Calculated properties

Compound  Symmetry  Method  net magnetization [Bohr magnetons per atom]
tetragonal CsTiF<sub>4</sub>  P4/mbm, no. 127  DFT (r2SCAN)  0.00